Computed values

crystal; space group; case; theory; remark; formation energy [eV per atom]; experiment
Ga₂Hf; P6/mmm; -; PBEsol; -; -0.4; -
AlFe₃SiGe; Pmma; periodic 2/2 multilayer; HSE06; doubtful: it includes the strain energy of another functional's geometry; 0.2; -
RhNiTa₂; Pmm2; periodic 3/3 multilayer; HSE06; -; -0.3; -
sodium titanium disulfide; P3̄m1; -; r2SCAN; -; -1.6; -
Cu₂SnIn; P6̄m2; periodic 1/1 multilayer; PBEsol; -; 0.0; -
Mo₂SiP; Pmc2₁; periodic 1/1 multilayer; rMS-RPBEl; doubtful: it includes the strain energy of another functional's geometry; -0.4; -
LiBS2; I-42d; -; MACE-MPA-0 (machine-learned potential); -; -0.8; -
Ni₄Pt₂FeMn; P4̄m2; periodic 1/1 multilayer; SevenNet-0 (machine-learned potential); -; -0.1; -
CsAuSeS; Pmc21; 2 + 2 superlattice; r2SCAN; -; -0.7; -
AuPO₂; Pm; -; r2SCAN+D3(BJ); -; -1.2; -
Cu₄Pt₃Pd₃; P2/m; periodic 1/1 multilayer; r2SCAN; -; -0.1; -
Ni2B; I4/mcm; -; RPA@r2SCAN; -; -0.2; formation enthalpy -63.8 kJ/mol (tetragonal, 298 K)
Mo2CoCu; Pmm2; -; RPA@r2SCAN; -; 0.2; -
Rb2MnBr4; I4/mmm; -; r2SCAN; not the ground state; -1.8; -
Al₂Ni₄IrRuC; P4mm; periodic 1/1 multilayer; PET-OMat-S (machine-learned potential); -; -0.3; -
InTlHf₂Sc₄; P4/mmm; periodic 3/3 multilayer; r2SCAN; -; -0.2; -